Calculated properties

According to PBEsol, Mg at the Σ9 (221)[1-10] symmetric tilt grain boundary in fcc Cu (1.3 solute atoms per nm²) (remark: the same calculation in r2SCAN missed its lab check) has a segregation energy from its most stable site in bulk Cu (negative if bound) (most stable site) of -0.36 eV.